Calculated properties

HSE06@PBE predicts that GeO8Si2Sn (space group No. 35) (+1.2% [100] uniaxial strain) has a calculated bandgap of 4.30 eV.